Within PBEsol, yttrium cobalt platinum boride (Y2CoPtB) (P4/mmm) is found to have a ΔHf of -0.5 eV per atom.
bcc Au was studied in r2SCAN, where its volumetric mass density equals 18.64 g/cc, its average nearest-neighbor distance ⟨dNN⟩ equals 2.835 Å, its unit-cell parameter a equals 3.274 Å and its Au–neighbour distance averaged over the 8 closest atoms equals 2.835 Å. Measurements on Au (Fm-3m) find a density of 19.32 g/cm³ (cast).